Tellurium-site antimony in Hf3S5Te in P3m1 (sublattice concentration 1/4) was studied in r2SCAN+SOC (remark: doubtful: it includes the strain energy of another functional's geometry), where its energy of substitution equals 1.29 eV.